Simulation summary

DFT (r2SCAN) gives a Zn atom (bonded to 4 O; 3.42 Å from the defect) at an O vacancy (charge 0; the missing O was bonded to 3 In and 1 Ga; nearest metals In at 1.6 Å, In at 2.2 Å, In at 2.5 Å, Ga at 2.6 Å and Zn at 3.4 Å) in amorphous InGaZnO4 with a low mass density of 4.75 g cm⁻³ (remark: such values missed their lab check; a learned potential made the glass; the sign means little, as η is near 1) a nuclear quadrupole coupling constant C_Q of ⁶⁷Zn of 14.8 MHz and an EFG asymmetry parameter η of 0.99.